Simulation summary

compound	space group	case	lab value	theory	remark	net moment [μB/atom]
CuMnO2	C2/m	-1.5% uniaxial strain along [010]	-	PBE	doubtful: the smearing may have much effect on the result	1.00
CoIr	P-3m1	-	-	PBE	-	0.82
Cd3MnSe4	Pmm2	-	-	r²SCAN+rVV10	-	0.00
Mn2AsCl	P3m1	-	-	r²SCAN+rVV10	not the ground state	2.38
Fe7Co	Im-3m	-	-	PBE	-	2.29
C15 NbCo2	Fd-3m	+3% biaxial strain in the (001) plane, other dimensions held	-	PBE	-	0.24
MnPd2Sb	Fm-3m	on the lattice of MnNi2Sb	unstrained MnPd2Sb (L21): saturation moment per atom = 1.1 μB (spontaneous magnetisation at 4.2 or 5 K)	PBEsol	-	0.94
Cs2CuF6	Fm-3m	-3% uniaxial strain along [111]	-	vdW-DF-cx	-	0.00
V2IrNiSi2	R3m	on the lattice of V2CoNiSi2	-	SCAN	-	0.17
CoAu2Ag	Pmm2	+1% biaxial strain in the (001) plane	-	LDA	-	0.44
FeCo7	P4/mmm	-0.5% uniaxial strain along [100]	-	vdW-DF-C09	-	1.70
CaF2-type chromium(IV) oxide	-	-	CrO2 (P42/mnm): saturation moment per atom = 0.667 μB (0 K)	PBEsol	-	0.67